At the r²SCAN level, Rb2CdO2 (Pbcn) shows a hole effective mass along the c axis of 5.0 m₀, a m$_{h}$* along b of 8.3 m₀ and a hole effective mass along the a axis of 18 m₀.

According to r²SCAN, rhombohedral LaAl$_{4}$Cm$_{3}$O$_{12}$ (R32) has a m$_{h}$* (ab plane) of 1.7 m₀ and a hole effective mass along the c axis of 2.8 m₀.

At the r2SCAN+rVV10 level, Y6RhBr10 (P-1) shows a hole effective mass at 4° from the c axis of 0.60 m₀, a hole eff. mass (16° from [1$\bar{1}$0]) of 2.8 m₀ and a hole effective mass at 22° from the normal to the bc plane of 5.5 m₀.

According to r2SCAN+rVV10, Te5Tl5U (P-1, triclinic) has a hole effective mass at 4 degrees from the crystallographic a direction of 0.31 m₀, a hole eff. mass (13° from [01$\bar{1}$]) of 2.2 m₀ and a hole eff. mass (11° from [111]) of 4.0 m₀.